Simulation summary

Task: estimate the HSE result for GaO (gallium monoxide) (Immm, #71) (+4.5% (001) biaxial strain, out-of-plane dimension fixed).
Answer: calculated lowest direct band-gap energy E_dir 2.317 eV

Task: estimate the HSE result for ScGe2SbS5 (Cm, #8).
Answer: average volume per atom 24 Å³ per atom

Task: estimate the HSE result for HgSiF6 (mercuric hexafluorosilicate) (R-3, #148).
Answer: lowest ω_opt(Γ) (< 0 if imaginary) 91.14 cm^-1

Task: estimate the GGA-PBEsol result for HfSn2GeO8 (Cmm2, #35).
Answer: average volume per atom 12 Å³ per atom

Q: What does vdW-DF3-opt1 give for HfGe2 (Cmcm) (-4.5% biaxial strain in the (010) plane)?
A: The DOS near EF (about ±0.2 eV) is 0.302 states/eV per atom, the ΔE vs. the undeformed cell is 61.84 meV atom⁻¹ and the mean in-plane stress (negative in compression) is -13.13 GPa.

Task: estimate the rVV10 result for HfSn2S4Se2 (Cm, #8) (-1.2% equibiaxial strain in (001)).
Answer: average volume per atom 24 Å³ per atom

Q: What does HSE give for ErGeS (P4/nmm, #129)?
A: The average volume per atom is 20 Å³ per atom.

Q: What does GGA-PBEsol give for Ti3VGa2N2 (P3m1, #156)?
A: The bulk modulus is 179 GPa.